We ran ωB97M-V/SMD//B3LYP-D4 with no outer waters on the water-solvated [Ru(NH3)4(H2O)2]⁴⁺ cation (octahedral, triplet) and found that its intrinsic atomic orbital partial charge on ruthenium is 1.70 e, its mean charge on an ammine (NH3) ligand from intrinsic atomic orbital analysis is 0.41 e, its average intrinsic atomic orbital (IAO) charge per coordinated water molecule is 0.32 e, its IAO partial charge of the most positively charged hydrogen atom is 0.477 e and its integrated spin density on Ru is 1.88.

We ran ωB97M-V/SMD//B3LYP-D4 with no outer waters on the water-solvated [Ru(C2H4NO2)(OH)3(H2O)] complex (octahedral, triplet, ligand bound by 1 amine N and 1 carboxyl O; ligand, in any protonation state: glycinate) and found that its intrinsic atomic orbital partial charge on ruthenium is 1.62 e, its net IAO partial charge on the bound glycinate is -0.34 e, its mean q_IAO per OH ligand is -0.49 e, its net charge on the water ligand from IAO population analysis is 0.19 e, its IAO partial charge of the most positively charged hydrogen atom is 0.444 e and its integrated spin density on Ru is 1.61.